First-principles data

When As1 Lu1 Sc1 (P4/nmm, No. 129) is calculated with DFT-PBE, the atomic volume is 21.4 Å³ per atom. We ran r²SCAN+U on Ba2 Cr1 O6 Pu1 (Fm-3m, No. 225) and found that its ΔHf is -3.07 eV/atom.